formula & symmetry & method & heat of formation [eV per atom] \\
\hline
CaTiAsTe & #160 & r2SCAN & -1.21 \\
Pr$_2$Zn$_2$I & #187 & r2SCAN & -0.76 \\